Simulation summary

| crystal | space group | system | method | remark | net magnetic moment μ [μ_B/atom] |
|---|---|---|---|---|---|
| Co<sub>2</sub>Au | P6<sub>3</sub>/mmc | at 6 GPa | LDA | - | 1.14 |
| CoCu<sub>3</sub> | Pmmm | - | LDA | - | 0.35 |
| HfRu3 | Pm-3m | - | r²SCAN | doubtful | 0.06 |
| FeSe | P6<sub>3</sub>/mmc | - | LDA | - | 0.92 |